Calculated properties

| crystal | symmetry | theory | remark | energy of mixing from RbNa2TaSe4 and RbK2TaSe4 in the I-42m structure [meV/atom] |
|---|---|---|---|---|
| RbKNaTaSe4 | I-4 | r²SCAN+D3(BJ)-ATM | doubtful: the cell and its end members may not have kept one structure | -4.486 |